Simulation summary

Calculations on Sc2O3/Al2O3/Nb2O5-doped ZrO2 glass (13.3 mol% Sc2O3, 3.6 mol% Al2O3 and 3.6 mol% Nb2O5) with DFT-r2SCAN (remark: a learned potential made the glass) yield a zero-frequency dielectric constant of 22.6.